{"formula": "PdTi₃₉N₄₀ (palladium titanium nitride)", "sg": "I4, #79", "xc": "r²SCAN", "bulk modulus [GPa]": 283}